First-principles data

HSE06 ΔSCF on r2SCAN+rVV10 geometries predicts that a C atom (in C6H20N4Ta; bonded to 3 H and N; one of 6 alike) of the adsorbed product of the step N-Ta(NMe2)4* + NH3 → N-Ta(NH2)(NMe2)3* + HNMe2 (earlier: Ta(NMe2)5 binds at N-H and loses NMe2 as HNMe2) on β-Si$_3$N$_4$ (0001) with surface densities of 6.0 nm⁻² for NH$_2$ and 6.0 nm⁻² for NH (0.67 nm⁻² coverage) (remark: its lab check passed, but had no case like this; the product may have lower forms) has a C 1s BE (vs. E$_{vac}$ of the adsorbate-free surface, one-point calibration to experiment) of 289.81 eV.
r2SCAN ΔSCF gives a nearest-neighbor V$_\text{O}$–Si$_\text{Hf}$ pair in HfZrO$_4$ (Pc) (polar orthorhombic phase, Hf and Zr in alternate (001) planes, charge 0, on the O site with 2 Hf at 2.04 to 2.13 Å and 1 Zr at 2.17 Å, atom: Si with 3 O at 1.69 to 1.84 Å and 1 Hf at 2.92 Å, part of the defect) (remark: such values missed their lab check; the frozen core may make Si's shifts 10 to 20% too large) a Si 2p binding energy minus that of silicon substituting for hafnium in charge state 0 of -1.51 eV, an initial-state term of ΔE$_B$(Si 2p) (reference: Si on the Hf site, defect charge 0) of -0.89 eV and a final-state component of the Si 2p CLS (vs. Si_Hf with q = 0) of -0.62 eV.
r2SCAN+rVV10//rev-vdW-DF2 predicts that CH$_2$CCCHCHCH* → CH$_2$CCCHCHC* + H* on Rh(211) (remark: the same calculation in rev-vdW-DF2 missed its lab check; the slab's lower magnetic state isn't used) has a forward activation barrier from the adsorbed reactant of 0.52 eV.
HSE06-D3(BJ)//r2SCAN+rVV10 predicts that the reaction Co(CO)* + CO(g) → Co(CO)2* at a top Co atom (originally bonded to 5 Cl) on (10$\bar{1}$4) facet of CoCl$_2$ (1.49 nm^2 surface supercell) (remark: not checked against measurements; another spin state is close in energy) has a reaction energy of ligand uptake of 0.71 eV.
RPBE//r2SCAN+rVV10 predicts that the reaction Ge2H6(g) + H* → GeH3* + GeH4(g) (exchange with a surface group; the two bonds swap partners) at a surface Si atom on H-covered Si(001)-2×1, strained by −3.0% in its plane (2.22 nm² cell) (remark: not checked against measurements) has a reactant adsorption energy (negative if bound) of 0.42 eV, a net reaction energy including product desorption, from separated reactants to separated products of 0.07 eV, an energy of reaction from isolated reactants to adsorbed products, before any product desorbs of 0.23 eV and an energy needed to release the adsorbed product into the gas phase of -0.16 eV.
r2SCAN ΔSCF on r2SCAN+rVV10 geometries gives a surface Zr atom (bonded to 6 O, and to Cl of the adsorbate; 1.4 Å below the adsorbate-free surface's top heavy atom; one of 2 alike) beside reacted AlCl3 (split into AlCl2 (on O and Zr) and Cl (on Zr)) on clean monoclinic ZrO$_2$($\bar{1}$11) surface (0.75 nm⁻² coverage) (remark: its lab check passed, but had no case like this; its calibration, in a metal, may not carry over; other products may be lower; less sure for a transition metal in a compound) a Zr 3d5/2 BE (vs. E$_{vac}$ of the adsorbate-free surface, one-point calibration to experiment) of 186.74 eV.
ωB97M-V with measured sublimation enthalpies and rev-vdW-DF2's formation energy of the solid predicts that the reaction TiCpCl3(g) + 12 Al(CH3)2Cl(g) + 5 H2(g) → Al3Ti(s) + 6 Al(CH3)Cl2(g) + 3 AlCl(g) + 23 CH3(g) (remark: this method missed its lab check) has a ΔH(298 K) of reaction of 42.33 eV.
rev-vdW-DF2 predicts that the H$_2$O/Pt(111) adsorption system has a smallest bond length between O of the adsorbate and Pt of the surface of 2.37 Å and an adsorbate O–H bond length of 0.98 Å.
r2SCAN gives the asymmetric 48.9° grain boundary (1 -4 0)/(-10 -2 7) (Σ51) in L12 Zr3Al (remark: may depend on the cell's size) an area-normalized excess volume of 0.26 Å, a nearest-neighbor Al-Al distance (shortest) of 2.55 Å, a closest Al-Zr approach of 2.72 Å and a nearest-neighbor Zr-Zr distance (shortest) of 2.74 Å.
DD-RSH-CAM gives Co on Be's site in wurtzite BeO (P63mc) (remark: less sure for a partly filled d or f shell; a charge may not be stable; the host's gap may be too wide; this method missed its lab check) an E(−2/−3) - E$_{VBM}$ of 11.65 eV and an E$_{CBM}$ - E(−2/−3) of 0.02 eV.
HSE06-D3(BJ)//r2SCAN+rVV10 gives the reaction BH3(g) → BH2* + H* (dissociative adsorption) at the two atoms of one dimer (bare Ge and bare Ge) on clean Ge(001)-2×1 (2.56 nm² cell) (remark: not checked against measurements) a reactant adsorption energy (negative if bound) of -1.45 eV.
B2GP-PLYP-D3(BJ)//ωB97X-D3(BJ) predicts that the gas-phase dissociative electron attachment e⁻ + SnMe(NH2)2 → Sn(NH2)2 + CH3⁻ (remark: not checked against measurements) has a thermodynamic threshold energy at 0 K of 0.80 eV.